DFT results

We ran r²SCAN on rhombohedral NdRbS2 (space group R-3m) (remark: 4f moments left out) and found that its net magnetization is 0.00 μB per atom. When Dy3S2Cl5 (space group Pnma) is calculated with r2SCAN+rVV10 (remark: 4f moments left out), the net magnetization is 0.00 μB per atom. We ran r²SCAN on cubic AsMg3Rh4 (space group Im-3m) and found that its net magnetization is 0.00 μB per atom. When rhombohedral BiGaTe2 (space group R3m) is calculated with r2SCAN+rVV10, the net magnetization is 0.00 μB per atom. We ran r²SCAN on orthorhombic TeZr2 (space group Pnma) and found that its net magnetization is 0.00 μB per atom. When triclinic BrO4TbW (space group P-1) is calculated with r²SCAN (remark: 4f moments left out), the net magnetization is 0.00 μB per atom. We ran r²SCAN on AcIr2Zn4 (space group P42/mnm) and found that its net magnetization is 0.00 μB per atom. We ran r²SCAN on trigonal Al35As36P (space group P-3m1) and found that its net magnetization is 0.00 μB per atom.